{"compound": "Al4InAs3Sb2", "space_group": "C2", "method": "PBEsol", "isotropic aggregate VP [km/s]": 4.869, "polycrystalline shear wave velocity [km/s]": 2.711, "Debye temperature derived from elastic moduli [K]": 302.6}
{"compound": "GaAl2B3N6", "space_group": "P31m", "method": "PET-OMat-S (machine-learned potential)", "isotropic aggregate VP [km/s]": 10.23, "polycrystalline shear wave velocity [km/s]": 5.756, "Debye temperature derived from elastic moduli [K]": 934.2}
{"compound": "TiFeCoSn", "space_group": "F-43m", "method": "MACE-MPA-0 (machine-learned potential)", "isotropic aggregate VP [km/s]": 5.514, "polycrystalline shear wave velocity [km/s]": 2.863, "Debye temperature derived from elastic moduli [K]": 397.5}
{"compound": "HgMg3Se4", "space_group": "P-43m", "method": "HSE06", "isotropic aggregate VP [km/s]": 3.995, "polycrystalline shear wave velocity [km/s]": 1.939, "Debye temperature derived from elastic moduli [K]": 216.2}
{"compound": "FeCaBaN2", "space_group": "C2/m", "method": "PBEsol", "remark": "not the ground state", "isotropic aggregate VP [km/s]": 4.436, "polycrystalline shear wave velocity [km/s]": 2.317, "Debye temperature derived from elastic moduli [K]": 291.6}
{"compound": "Fe2MnGe", "space_group": "F-43m", "method": "PET-OMat-S (machine-learned potential)", "isotropic aggregate VP [km/s]": 4.072, "polycrystalline shear wave velocity [km/s]": 2.404, "Debye temperature derived from elastic moduli [K]": 348.6}
{"compound": "NiPdCo2", "space_group": "P-6m2", "method": "PBEsol", "isotropic aggregate VP [km/s]": 5.965, "polycrystalline shear wave velocity [km/s]": 3.178, "Debye temperature derived from elastic moduli [K]": 466.0}
{"compound": "Be2Si2AsP3", "space_group": "C2", "method": "PBEsol", "isotropic aggregate VP [km/s]": 7.890, "polycrystalline shear wave velocity [km/s]": 4.764, "Debye temperature derived from elastic moduli [K]": 608.4}
{"compound": "In8Ga2As3PSb6", "space_group": "Pm", "method": "PET-MAD-S 1.6 (machine-learned potential)", "isotropic aggregate VP [km/s]": 3.798, "polycrystalline shear wave velocity [km/s]": 2.049, "Debye temperature derived from elastic moduli [K]": 217.2}
{"compound": "CuCo3", "space_group": "R-3m", "method": "PBEsol", "isotropic aggregate VP [km/s]": 6.072, "polycrystalline shear wave velocity [km/s]": 3.203, "Debye temperature derived from elastic moduli [K]": 484.9}
{"compound": "BiIr2AsS2", "space_group": "P21", "method": "PBEsol", "isotropic aggregate VP [km/s]": 4.986, "polycrystalline shear wave velocity [km/s]": 2.837, "Debye temperature derived from elastic moduli [K]": 360.2}
{"compound": "RhNiGe", "space_group": "F-43m", "method": "PET-OMat-S (machine-learned potential)", "isotropic aggregate VP [km/s]": 5.123, "polycrystalline shear wave velocity [km/s]": 2.393, "Debye temperature derived from elastic moduli [K]": 327.3}
{"compound": "Pt3S3TeSe2", "space_group": "Cm", "method": "rVV10", "isotropic aggregate VP [km/s]": 3.276, "polycrystalline shear wave velocity [km/s]": 1.893, "Debye temperature derived from elastic moduli [K]": 224.2}
{"compound": "Li6Be3SiGe2", "space_group": "Imm2", "method": "r2SCAN", "isotropic aggregate VP [km/s]": 7.206, "polycrystalline shear wave velocity [km/s]": 4.670, "Debye temperature derived from elastic moduli [K]": 662.8}
{"compound": "Al4Cu2AsPSe4", "space_group": "C222", "method": "PBEsol", "remark": "doubtful: it relaxed to a cell whose proportions differ from the given one's by over 8%", "isotropic aggregate VP [km/s]": 5.278, "polycrystalline shear wave velocity [km/s]": 2.748, "Debye temperature derived from elastic moduli [K]": 329.1}
{"compound": "CaY2O4", "space_group": "Fd-3m", "method": "r2SCAN", "isotropic aggregate VP [km/s]": 6.647, "polycrystalline shear wave velocity [km/s]": 3.415, "Debye temperature derived from elastic moduli [K]": 453.3}